Simulation summary

Within r2SCAN, B4OsYb (Pbam) is found to have an Yb 5d PDOS at EF (states/eV/Yb atom) of 0.11, an Yb 4f PDOS at EF (states/eV/Yb atom) of 1.22, an Os 5d PDOS at EF (states/eV/Os atom) of 0.57 and a B 2p PDOS at EF (states/eV/B atom) of 0.084.

Within r2SCAN+rVV10, BiPb2Se6Tl3 (C2/m) is found to have a Se 4p PDOS at EF (states/eV/Se atom) of 0.54.

In5Sc4Sr (P4/mmm) was studied in r2SCAN, where its Sr 4d PDOS at EF (states/eV/Sr atom) equals 0.53, its Sc 3d PDOS at EF (states/eV/Sc atom) equals 1.03, its In 5s PDOS at EF (states/eV/In atom) equals 0.042 and its In 5p PDOS at EF (states/eV/In atom) equals 0.21.

La3Ga8Al3 (Immm) was studied in r2SCAN, where its La 5d PDOS at EF (states/eV/La atom) equals 0.33, its La 4f PDOS at EF (states/eV/La atom) equals 0.10, its Ga 4s PDOS at EF (states/eV/Ga atom) equals 0.051, its Ga 4p PDOS at EF (states/eV/Ga atom) equals 0.16 and its Al 3p PDOS at EF (states/eV/Al atom) equals 0.14.

Ag5Sn2 (C2/c) was studied in r2SCAN, where its Ag 4d PDOS at EF (states/eV/Ag atom) equals 0.044, its Sn 5s PDOS at EF (states/eV/Sn atom) equals 0.10 and its Sn 5p PDOS at EF (states/eV/Sn atom) equals 0.47.

AsHoS (Pnma) was studied in r2SCAN, where its Ho 5d PDOS at EF (states/eV/Ho atom) equals 0.003, its As 4s PDOS at EF (states/eV/As atom) equals 0.002, its As 4p PDOS at EF (states/eV/As atom) equals 0.016 and its S 3p PDOS at EF (states/eV/S atom) equals 0.001.

Within r2SCAN+U, AcCrO6Os (P312) is found to have a Cr 3d PDOS at EF (states/eV/Cr atom) of 0.059, an Ac 6d PDOS at EF (states/eV/Ac atom) of 0.012, an Ac 5f PDOS at EF (states/eV/Ac atom) of 0.006, an Os 5d PDOS at EF (states/eV/Os atom) of 0.30 and an O 2p PDOS at EF (states/eV/O atom) of 0.052.

PdSn2Zr6 (P-62m) was studied in r2SCAN, where its Zr 4d PDOS at EF (states/eV/Zr atom) equals 0.93, its Pd 4d PDOS at EF (states/eV/Pd atom) equals 0.14, its Sn 5s PDOS at EF (states/eV/Sn atom) equals 0.010 and its Sn 5p PDOS at EF (states/eV/Sn atom) equals 0.22.

Within r2SCAN, Nb2Ni3Zn (Fmmm) is found to have a Nb 4d PDOS at EF (states/eV/Nb atom) of 0.84, a Ni 3d PDOS at EF (states/eV/Ni atom) of 0.56 and a Zn 3d PDOS at EF (states/eV/Zn atom) of 0.011.

HfSeTe (P3m1) was studied in r2SCAN+rVV10, where its Hf 5d PDOS at EF (states/eV/Hf atom) equals 0.062, its Te 5s PDOS at EF (states/eV/Te atom) equals 0.001, its Te 5p PDOS at EF (states/eV/Te atom) equals 0.014 and its Se 4p PDOS at EF (states/eV/Se atom) equals 0.015.

Within r2SCAN, As2Co2Th (P4/nmm) is found to have a Th 6d PDOS at EF (states/eV/Th atom) of 0.22, a Th 5f PDOS at EF (states/eV/Th atom) of 0.17, a Co 3d PDOS at EF (states/eV/Co atom) of 0.37, an As 4s PDOS at EF (states/eV/As atom) of 0.017 and an As 4p PDOS at EF (states/eV/As atom) of 0.16.

Within r2SCAN, Au5CuZn6 (Immm) is found to have a Cu 3d PDOS at EF (states/eV/Cu atom) of 0.060, an Au 5d PDOS at EF (states/eV/Au atom) of 0.052 and a Zn 3d PDOS at EF (states/eV/Zn atom) of 0.005.